Calculations on [Ba(HO2)(OH)(H2O)6]⁰(aq) (distorted dodecahedral, singlet, ligand bound by 1 O, protonated at O; ligand, in any protonation state: peroxide) with ωB97M-V/SMD//B3LYP-D4 with no outer waters yield a Wiberg bond order of the Ba–O bond to the ligand of 0.04, a Wiberg bond index (WBI) between Ba and the hydroxo ligand of 0.06 and a highest Wiberg bond index (WBI) between Ba and a coordinated water molecule of 0.04.